First-principles data

[PET-OMat-S (machine-learned potential)] Ru2Ni2Cu(110) (space group I4/mmm), 7.4 Å film: surface energy = 2.4 J/m2
[r2SCAN meta-GGA] IrGa2O6(100) (space group Pnnm), 9.0 Å film: surface energy = 0.9 J/m2
[HSE06 hybrid DFT] HgS(100) (space group Pmmn), 6.3 Å film: surface energy = 0.2 J/m2
[r2SCAN+SOC] SrSbS2I (space group P21/m), (110) surface, 16.8 Å film (remark: doubtful: it includes the strain energy of another functional's geometry): surface energy = 0.1 J/m2
[DFT (PBEsol)] IrPd3(100) (space group I4/mmm), 7.8 Å film: surface energy = 2.2 J/m2
[WC] ZrZn3(0001) (space group P63/mmc), 10.8 Å film (remark: doubtful: it includes the strain energy of another functional's geometry): surface energy = 1.6 J/m2
[HSE06 hybrid DFT] Y2Hf2N3(010) (space group C2/m), 5.0 Å film (remark: doubtful: it includes the strain energy of another functional's geometry): surface energy = 2.0 J/m2
[HSE06 hybrid DFT] TiNbPdZn (space group P4mm), (110) surface, 5.9 Å film (remark: doubtful: it includes the strain energy of another functional's geometry): surface energy = 1.8 J/m2
[DFT (PBEsol)] Ti2GeN(11-20) (space group R-3m), 6.0 Å film: surface energy = 2.0 J/m2
[DFT (PBEsol)] ScGe2(001) (space group Cmcm), 9.4 Å film: surface energy = 1.4 J/m2
[MS0] LiAuS2(100) (space group C2/m), 16.8 Å film: surface energy = 0.2 J/m2
[PET-OMat-S (machine-learned potential)] Pt5Cu6Zn(001) (space group Immm), 5.7 Å film: surface energy = 1.7 J/m2
[r2SCAN meta-GGA] SrAuSbSe3(010) (space group P21/m), 4.0 Å film (remark: doubtful: it includes the strain energy of another functional's geometry): surface energy = 0.3 J/m2
[DFT (PBEsol)] BaCaSb (space group P4/nmm), (101) surface, 12.9 Å film: surface energy = 0.6 J/m2
[AM05] BaScCuSe3(010) (space group P21/m), 6.0 Å film (remark: doubtful: it includes the strain energy of another functional's geometry): surface energy = 0.7 J/m2
[optPBE-vdW] YbPd2Si (space group Pnma), (010) surface, 3.4 Å film (remark: doubtful: it includes the strain energy of another functional's geometry): surface energy = 1.5 J/m2
[r2SCAN meta-GGA] ScRhAu2(100) (space group I4/mmm), 9.7 Å film: surface energy = 1.8 J/m2
[r2SCAN+SOC] CaIrSn(10-10) (space group P-62m), 6.2 Å film: surface energy = 1.1 J/m2
[MACE-MPA-0+D3(BJ) (machine-learned potential)] LiCaAs(100) (space group P4/nmm), 10.5 Å film: surface energy = 1.2 J/m2
[r2SCAN+rVV10] Ti5Mn4Co(110) (space group P4/mmm), 8.3 Å film (remark: doubtful: it includes the strain energy of another functional's geometry): surface energy = 2.3 J/m2
[r2SCAN meta-GGA] MgTi4N5 (space group Immm), (010) surface, 4.2 Å film: surface energy = 1.4 J/m2
[DFT (PBEsol)] Ti5Ru4Cu(101) (space group P4/m), 11.1 Å film: surface energy = 2.8 J/m2
[r2SCAN+SOC] Sc5GeTe5(100) (space group C2/m), 6.0 Å film (remark: doubtful: it includes the strain energy of another functional's geometry): surface energy = 1.0 J/m2
[DFT (PBEsol)] ordered CoGa0.2Al0.8(110) (space group P4/mmm), 6.0 Å film: surface energy = 2.3 J/m2
[PET-OMat-S (machine-learned potential)] ordered In0.2Ga0.8P(100) (space group I-4m2), 7.8 Å film: surface energy = 0.7 J/m2
[PET-OMat-S (machine-learned potential)] PuAl4 (space group Imma), (100) surface, 4.4 Å film (remark: not the ground state): surface energy = 1.2 J/m2
[LDA+SOC] Pt2Cu(001) (space group I4/mmm), 5.6 Å film: surface energy = 2.5 J/m2
[HSE06 hybrid DFT] MoRu4Al3(100) (space group I4/mmm), 10.6 Å film (remark: doubtful: it includes the strain energy of another functional's geometry): surface energy = 2.8 J/m2
[WC] Ba2NH(11-20) (space group P-3m1), 9.6 Å film (remark: doubtful: it includes the strain energy of another functional's geometry): surface energy = 0.6 J/m2
[HSE06 hybrid DFT] LaPdGa(10-10) (space group P-62m), 18.6 Å film (remark: doubtful: it includes the strain energy of another functional's geometry): surface energy = 1.1 J/m2
[r2SCAN meta-GGA] Ca2HfIr3(10-10) (space group P63/mmc), 14.7 Å film: surface energy = 1.4 J/m2
[DFT (PBEsol)] In2Ga3As4Sb(100) (space group I-4m2), 8.4 Å film: surface energy = 0.5 J/m2